Computed values

Crystal	Space group	Case	Functional	Result	experiment
eskolaite (Cr2O3)	-	-	r2SCAN	density 5.24 g/cc; E_coh per atom 5.53 eV/atom	density = 5.215 g/cm³ (Fe2O3 type), cohesive energy = 2680.4 kJ/mol (298 K)
K3Na2Lu7O13	Pmn21	compare: mixture	PBEsol	GGA-PBEsol atomic volume 14.09 Å3/atom; PBEsol formation energy -2.955 eV/atom	-
lead selenide PbSe	I41/amd, tetragonal	-	HSE06	computed direct gap Eg^dir 1.34 eV	PbSe (rocksalt, Fm-3m): smallest direct gap = 0.29 eV (300 K, direct)
KAsO3	Pbcn, orthorhombic	-	G₀W₀@r2SCAN	offset of the lowest direct bandgap above the fundamental bandgap in one-shot GW before excitonic corrections 0.00 eV	-
KCuBr3	P21/c	-	r2SCAN+rVV10	enthalpy of formation -1.1 eV/atom	-
Tl2MgS2	P-3m1	-	r2SCAN+rVV10	density 6.69 g/cc; E_coh per atom 3.44 eV/atom	-
LiCaPO4	P31c, trigonal	-	r2SCAN	total magnetic moment per atom 0.0 μB per atom	-
tantalum boride TaB3	C2/m, monoclinic	-	r2SCAN	total magnetic moment per atom 0.0 μB per atom	-